Calculated properties

Mg5NiO6 (space group C2/m)
functional: r²SCAN+rVV10
magnetic moment: 0.17 μ_B/atom

TaVPt6 (space group Cmmm, orthorhombic), (001)-plane biaxial strain: +2.4%, cell clamped out of plane
functional: vdW-DF
magnetic moment: 0.13 μ_B/atom

TiMn2O6 (space group P-31m, trigonal)
functional: GGA-PBEsol
remark: not the ground state
magnetic moment: 0.67 μ_B/atom

Nb2Mn3Sn (space group R-3m, rhombohedral)
functional: HISS
magnetic moment: 2.03 μ_B/atom

Co4Ga3Ge (space group P4/mmm, tetragonal), +1% strain applied along the [110] axis
functional: r²SCAN
magnetic moment: 0.30 μ_B/atom

GdLuCo2Si2 (space group Imma, orthorhombic)
functional: PBEsol+SOC
magnetic moment: 1.22 μ_B/atom

Nb3CrC4 (space group Pm-3m), -1% biaxial strain in the (001) plane
functional: r²SCAN
magnetic moment: 0.29 μ_B/atom

Mg3VO4 (space group Cmmm, orthorhombic)
functional: PBEsol+U
remark: not the ground state
magnetic moment: 0.38 μ_B/atom